amorphous Ta2O5 with 4.7 OH per nm², reaction O-H* + HfCl4 → O-HfCl3* + HCl at a full inhibitor layer of acetic acid (bound by AcOH + OH* → C2H3O2* + H2O; 3.9 per nm²), less one molecule per cell,, 1.27 nm² cell, gas at 10 Pa / transition-state theory on optB88-vdW//r2SCAN+rVV10 (remark: not checked against measurements; one patch of a glass that a learned potential made; other bonds change too; the slab has a lower form; with estimated vibrations) / log10 of the net turnover frequency in s⁻¹ at 150 °C, neglecting competing reactions 4.2 / log10 of the net turnover frequency in s⁻¹ at 250 °C, neglecting competing reactions 4.1 / log10 of the net turnover frequency in s⁻¹ at 350 °C, neglecting competing reactions 4.1
gas-phase silylation Sc(MeCp)3 + SiH4 → Sc(MeCp)2(SiH3) + MeCpH, MeCpH: 1-methylcyclopentadiene / transition-state theory with Eckart tunneling on PW6B95-D3(BJ)//ωB97X-D3(BJ) (remark: not checked against measurements) / log10 of the high-pressure-limit rate constant (cm³ molecule⁻¹ s⁻¹) at 100 °C -27.2 / log10 of the high-pressure-limit rate constant (cm³ molecule⁻¹ s⁻¹) at 200 °C -24.3 / log10 of the high-pressure-limit rate constant (cm³ molecule⁻¹ s⁻¹) at 300 °C -22.4 / log10 of the high-pressure-limit rate constant (cm³ molecule⁻¹ s⁻¹) at 400 °C -21.0